Simulation summary

| compound | case | functional | remark | result |
|---|---|---|---|---|
| a-Si3N4 with 4.3 NH2/nm² and 4.3 NH/nm² | N atom (bonded to 2 C and Zr, and to Si of the surface) of intact adsorbed Zr(NMe2)4, θ = 0.86 nm⁻² | HSE06 ΔSCF on r²SCAN+rVV10 geometries | its lab check passed, but had no case like this; one small patch, and a learned potential made the glass; the surface is metastable, as it has a lower form; partly dissociated, with a bond stretched by over 18%; a bond of the surface opens | N 1s binding energy (referenced to the vacuum level of the adsorbate-free surface, calibrated to one measured line) 403.56 eV; N 1s binding energy shift relative to the substrate peak 2.49 eV |
| hydroxylated α-cristobalite SiO2(101) (single silanols, 4.9 OH/nm²) | N atom (in C8H22HfN3; bonded to 2 H and Hf; accepting an H bond from O) of the adsorbed product of the step O-Hf(NEt2)3* + NH3 → O-Hf(NH2)(NEt2)2* + HNEt2 (earlier: Hf(NEt2)4 binds at O-H and loses NEt2 as HNEt2), θ = 0.61 nm⁻² | r²SCAN ΔSCF on r²SCAN+rVV10 geometries | its lab check passed, but had no case like this; the product may have lower forms | N 1s binding energy (referenced to the vacuum level of the adsorbate-free surface, calibrated to one measured line) 403.38 eV |